Ag4CuIn3 [P3m1], (11-20)-plane biaxial strain: -0.8%
functional: PBEsol
DOS within ~0.2 eV of E_F: 0.275 states/eV per atom
energy relative to the unstrained structure: 1.001 meV atom⁻¹
mean biaxial stress (tension positive): -1.061 GPa

C6CoCs2N6Na [Fm-3m], (001)-plane biaxial strain: +2.4%
functional: r2SCAN
volume per atom: 20.8 Å³ per atom